Formula	Space group	Case	Method	Volume [Å^3/atom]
La2CoSn	#160	-	r2SCAN	25
Sc4RhPd3	#123	-	r2SCAN	18
InAl2AsSb2	P3m1	-	HSE06	29
Sr3Sc2O6	#139	+1.2% (001) biaxial strain	rigid-ion Morse (force field)	16